First-principles data

NH₃ on Al-terminated Al₃Ti(110) by detailed balance with unit sticking on optB88-vdW//rev-vdW-DF2 (remark: the same calculation in rev-vdW-DF2 missed its lab check on binding energies) => log10 k_des (s⁻¹) at 200 °C 7.0, log10 k_des (s⁻¹) at 300 °C 8.3, log10 k_des (s⁻¹) at 400 °C 9.2
O₃ adsorbed on the Ir(211) surface by detailed balance with unit sticking on optB88-vdW//rev-vdW-DF2 (remark: the same calculation in rev-vdW-DF2 missed its lab check on binding energies; a stray imaginary mode, so a lower structure may lie near; some starts fell apart, so it may be short-lived) => log10 k_des (s⁻¹) at 200 °C -22.7, log10 k_des (s⁻¹) at 300 °C -16.1, log10 k_des (s⁻¹) at 400 °C -11.5
Al(C₂H₅)F₂ on the Al/Ir-terminated (110) surface of IrAl by detailed balance with unit sticking on RPBE//rev-vdW-DF2 (remark: the same calculation in rev-vdW-DF2 missed its lab check on binding energies) => log10 k_des (s⁻¹) at 200 °C 5.3, log10 k_des (s⁻¹) at 300 °C 7.5, log10 k_des (s⁻¹) at 400 °C 9.1
SiCl3OH adsorbed on Si-terminated Mo5Si3(110) by detailed balance with unit sticking on optB88-vdW//rev-vdW-DF2 (remark: the same calculation in rev-vdW-DF2 missed its lab check on binding energies) => log10 k_des (s⁻¹) at 200 °C 11.0, log10 k_des (s⁻¹) at 300 °C 12.0, log10 k_des (s⁻¹) at 400 °C 12.6
CH3Br adsorbed on N-terminated ε-TaN(10-11) by detailed balance with unit sticking on optB88-vdW//rev-vdW-DF2 (remark: the same calculation in rev-vdW-DF2 missed its lab check on binding energies) => log10 k_des (s⁻¹) at 200 °C 1.6, log10 k_des (s⁻¹) at 300 °C 3.9, log10 k_des (s⁻¹) at 400 °C 5.5
AlH₂F adsorbed on the W(110) surface by detailed balance with unit sticking on optB88-vdW//rev-vdW-DF2 (remark: the same calculation in rev-vdW-DF2 missed its lab check on binding energies; some starts fell apart, so it may be short-lived) => log10 k_des (s⁻¹) at 200 °C -16.4, log10 k_des (s⁻¹) at 300 °C -10.7, log10 k_des (s⁻¹) at 400 °C -6.7
AlH(CH₃)₂ on Al-terminated θ-CuAl₂(001) by detailed balance with unit sticking on RPBE//rev-vdW-DF2 (remark: the same calculation in rev-vdW-DF2 missed its lab check on binding energies) => log10 k_des (s⁻¹) at 200 °C 7.5, log10 k_des (s⁻¹) at 300 °C 9.1, log10 k_des (s⁻¹) at 400 °C 10.2
MoOCl3 adsorbed on Si-terminated Mo3Si(110) by detailed balance with unit sticking on r2SCAN+rVV10//rev-vdW-DF2 (remark: the same calculation in rev-vdW-DF2 missed its lab check on binding energies) => log10 k_des (s⁻¹) at 200 °C -13.9, log10 k_des (s⁻¹) at 300 °C -8.0, log10 k_des (s⁻¹) at 400 °C -4.0
SiCl3I adsorbed on Si-terminated C54-TiSi2(111) by detailed balance with unit sticking on r2SCAN+rVV10//rev-vdW-DF2 (remark: the same calculation in rev-vdW-DF2 missed its lab check on binding energies) => log10 k_des (s⁻¹) at 200 °C 12.4, log10 k_des (s⁻¹) at 300 °C 13.1, log10 k_des (s⁻¹) at 400 °C 13.5
CH3I adsorbed on Al/Ni-terminated NiAl(110) by detailed balance with unit sticking on optB88-vdW//rev-vdW-DF2 (remark: the same calculation in rev-vdW-DF2 missed its lab check on binding energies) => log10 k_des (s⁻¹) at 200 °C 10.1, log10 k_des (s⁻¹) at 300 °C 10.8, log10 k_des (s⁻¹) at 400 °C 11.3
cyclo[CH(CH2CH3)CH2CH2CH2CH2] adsorbed on Rh(211) by detailed balance with unit sticking on optB88-vdW//rev-vdW-DF2 (remark: the same calculation in rev-vdW-DF2 missed its lab check on binding energies) => log10 k_des (s⁻¹) at 200 °C 4.8, log10 k_des (s⁻¹) at 300 °C 6.9, log10 k_des (s⁻¹) at 400 °C 8.4
Sc(MeCp)3 adsorbed on Al/Sc-terminated Al3Sc(111) by detailed balance with unit sticking on optB88-vdW//rev-vdW-DF2 (remark: the same calculation in rev-vdW-DF2 missed its lab check on binding energies) => log10 k_des (s⁻¹) at 200 °C 1.5, log10 k_des (s⁻¹) at 300 °C 4.5, log10 k_des (s⁻¹) at 400 °C 6.7
SiF₂I₂ on Si-terminated NiSi₂(111) by detailed balance with unit sticking on optB88-vdW//rev-vdW-DF2 (remark: the same calculation in rev-vdW-DF2 missed its lab check on binding energies) => log10 k_des (s⁻¹) at 200 °C 11.2, log10 k_des (s⁻¹) at 300 °C 12.1, log10 k_des (s⁻¹) at 400 °C 12.8
SiH₃N(C(CH₃)(NCH₃))(CH₃)/Ru(101̄5) by detailed balance with unit sticking on r2SCAN+rVV10//rev-vdW-DF2 (remark: the same calculation in rev-vdW-DF2 missed its lab check on binding energies) => log10 k_des (s⁻¹) at 200 °C -35.4, log10 k_des (s⁻¹) at 300 °C -25.5, log10 k_des (s⁻¹) at 400 °C -18.6
Al(CH₃CH(CH₂)CH₃)2Cp adsorbed on the Al/Rh-terminated RhAl(110) surface by detailed balance with unit sticking on r2SCAN+rVV10//rev-vdW-DF2 (remark: the same calculation in rev-vdW-DF2 missed its lab check on binding energies; some starts fell apart, so it may be short-lived) => log10 k_des (s⁻¹) at 200 °C -11.4, log10 k_des (s⁻¹) at 300 °C -5.9, log10 k_des (s⁻¹) at 400 °C -2.1
AlBr adsorbed on the Mo(111) surface by detailed balance with unit sticking on r2SCAN+rVV10//rev-vdW-DF2 (remark: the same calculation in rev-vdW-DF2 missed its lab check on binding energies; some starts fell apart, so it may be short-lived) => log10 k_des (s⁻¹) at 200 °C -28.5, log10 k_des (s⁻¹) at 300 °C -20.7, log10 k_des (s⁻¹) at 400 °C -15.3